{"compound": "potassium lithium scandium chloride K2LiScCl6", "space_group": "I4/m, #87", "system": "(100) surface, 6.9 Å film", "method": "DFT-HSE06", "mean distance to the nearest neighbour [Å]": 2.486, "distance between the film's outermost nuclei [Å]": 6.201, "shortest distance between two atoms [Å]": 2.185}
{"compound": "manganese aluminum silicide MnAlSi", "space_group": "I4mm, #107", "system": "(110) surface, 6.4 Å film", "method": "DFT-PBEsol", "mean distance to the nearest neighbour [Å]": 2.427, "distance between the film's outermost nuclei [Å]": 4.383, "shortest distance between two atoms [Å]": 2.354}
{"compound": "BrNdS", "space_group": "P21/c, #14", "system": "(010) surface, 10.5 Å film", "method": "DFT-PBEsol", "mean distance to the nearest neighbour [Å]": 2.729, "distance between the film's outermost nuclei [Å]": 9.349, "shortest distance between two atoms [Å]": 2.554}
{"compound": "intermetallic Ta2RuFe3", "space_group": "P63/mmc, #194", "system": "(10-10) surface, 12.4 Å film", "method": "DFT-r2SCAN", "mean distance to the nearest neighbour [Å]": 2.521, "distance between the film's outermost nuclei [Å]": 11.46, "shortest distance between two atoms [Å]": 2.279}
{"compound": "intermetallic FeCo3Pd2", "space_group": "P-3m1, #164", "system": "(11-20) surface, 7.8 Å film", "method": "DFT-PBEsol", "mean distance to the nearest neighbour [Å]": 2.416, "distance between the film's outermost nuclei [Å]": 6.784, "shortest distance between two atoms [Å]": 2.293}
{"compound": "cobalt molybdenum silicide Co2MoSi3", "space_group": "R3m, #160", "system": "(11-20) surface, 7.6 Å film", "method": "DFT-PBEsol", "mean distance to the nearest neighbour [Å]": 2.268, "distance between the film's outermost nuclei [Å]": 5.773, "shortest distance between two atoms [Å]": 2.231}
{"compound": "ZrW2MoN2", "space_group": "P4mm", "system": "(110) surface, 8.5 Å film", "method": "DFT-r2SCAN", "mean distance to the nearest neighbour [Å]": 2.155, "distance between the film's outermost nuclei [Å]": 6.990, "shortest distance between two atoms [Å]": 2.010}
{"compound": "intermetallic Ti5In4Al", "space_group": "P4/mmm, #123", "system": "(101) surface, 11.6 Å film", "method": "DFT-r2SCAN", "mean distance to the nearest neighbour [Å]": 2.818, "distance between the film's outermost nuclei [Å]": 10.93, "shortest distance between two atoms [Å]": 2.600}
{"compound": "intermetallic VNi", "space_group": "P4/nmm, #129", "system": "(101) surface, 10.3 Å film", "method": "DFT-r2SCAN", "mean distance to the nearest neighbour [Å]": 2.413, "distance between the film's outermost nuclei [Å]": 9.553, "shortest distance between two atoms [Å]": 2.380}
{"compound": "zinc indium fluoride ZnInF6", "space_group": "R-3, #148", "system": "(11-20) surface, 5.3 Å film", "method": "DFT-r2SCAN", "mean distance to the nearest neighbour [Å]": 1.909, "distance between the film's outermost nuclei [Å]": 6.044, "shortest distance between two atoms [Å]": 1.836}
{"compound": "RuIrNi2Al4", "space_group": "R-3m", "system": "(11-20) surface, 10.4 Å film", "method": "DFT-r2SCAN", "mean distance to the nearest neighbour [Å]": 2.486, "distance between the film's outermost nuclei [Å]": 8.542, "shortest distance between two atoms [Å]": 2.410}
{"compound": "lithium cadmium antimonide Li2CdSb", "system": "(110)-cut slab, about 7 Å thick, with Zn for the outermost Cd", "method": "DFT-PBEsol", "mean distance to the nearest neighbour [Å]": 2.820, "height between the outermost atoms [Å]": 4.821, "distance from a replaced site to the nearest atom of the rest of the film [Å]": 2.723}
{"compound": "V5Cr", "space_group": "P63/mmc", "system": "(10-10) surface, 12.8 Å film", "method": "DFT-r2SCAN", "mean distance to the nearest neighbour [Å]": 2.461, "distance between the film's outermost nuclei [Å]": 11.63, "shortest distance between two atoms [Å]": 2.270}
{"compound": "intermetallic CoNi4Al5", "space_group": "C2/m, #12", "system": "(100) surface, 11.7 Å film", "method": "DFT-r2SCAN", "mean distance to the nearest neighbour [Å]": 2.400, "distance between the film's outermost nuclei [Å]": 10.38, "shortest distance between two atoms [Å]": 2.311}
{"compound": "strontium copper gallium silicide SrCuGaSi2", "space_group": "I-4m2, #119", "system": "(100) surface, 6.4 Å film", "method": "DFT-r2SCAN", "mean distance to the nearest neighbour [Å]": 2.598, "distance between the film's outermost nuclei [Å]": 4.760, "shortest distance between two atoms [Å]": 2.391}
{"compound": "erbium manganese silicide ErMn2Si2", "space_group": "I4/mmm, #139", "system": "(100) surface, 7.7 Å film", "method": "DFT-PBEsol", "mean distance to the nearest neighbour [Å]": 2.442, "distance between the film's outermost nuclei [Å]": 5.893, "shortest distance between two atoms [Å]": 2.297}